DFT-PBEsol run on VFe2 (Immm, orthorhombic) (remark: doubtful) finished: electronic density of states near the Fermi level (within about 0.2 eV) = 0.664 states/eV per atom, ⟨vF⟩ = 3.580 10⁵ m/s, spin polarization P close to the Fermi level = 4.90 %, arithmetic mean of the Voigt and Reuss shear moduli = 96.17 GPa, Young's modulus E in the Hill approximation = 250.7 GPa, largest atomic spin magnetic moment = 1.980 μB
AM05 run on Hf2ZrVN4 (P-6m2, hexagonal) finished: electronic density of states near the Fermi level (within about 0.2 eV) = 0.545 states/eV per atom
DFT-PBEsol run on TiMoN (P4/mmm, tetragonal) finished: electronic density of states near the Fermi level (within about 0.2 eV) = 0.826 states/eV per atom, ⟨vF⟩ = 3.919 10⁵ m/s, arithmetic mean of the Voigt and Reuss shear moduli = 103.3 GPa, Young's modulus E in the Hill approximation = 275.6 GPa, C11 = 360.5 GPa, C12 = 278.5 GPa
DFT-PBEsol run on V4CN3 (P2/m, monoclinic) finished: electronic density of states near the Fermi level (within about 0.2 eV) = 0.528 states/eV per atom, arithmetic mean of the Voigt and Reuss shear moduli = 195.1 GPa, Young's modulus E in the Hill approximation = 492.2 GPa, Poisson's ratio from the Hill-averaged bulk and shear moduli = 0.262, polycrystalline longitudinal sound velocity = 9.740 km s⁻¹, polycrystalline transverse sound velocity = 5.535 km s⁻¹